S substituting for Cu at the (112)[1-10] symmetric tilt grain boundary in θ-CuAl2, one solute atom per 0.83 nm²
functional: PBEsol
remark: not checked against measurements; the solute relaxes over 1 Å off that site
segregation energy from its most stable form, off the lattice sites beside an empty Cu site, in bulk CuAl2 (negative if bound) (most stable site): -1.15 eV